Si, nitrogen-vacancy complex (V_Si–N_Si), charge +1, C3v symmetry; RPBE at r2SCAN's lattice; average distance between the defect N and its 3 neighbouring Si atoms in a supercell of 64 lattice sites sampled at a single k-point 1.848 Å
4H-SiC in P63mc, N on C's site next to a vacancy of Si, 4H polytype, charge -3, Cs symmetry; DFT-r2SCAN; interatomic distance d_N–Si from the defect N, averaged over 3 adjacent Si atoms 1.764 Å; net spin magnetic moment 0 μB